First-principles data

compound	space group	case	method	remark	formation energy [eV]
AuGaSe₂	#9	neutral gold monovacancy (VAu), vs. pure elements, 32 atoms/cell	r2SCAN meta-GGA	doubtful: it includes the strain energy of another functional's geometry	0.67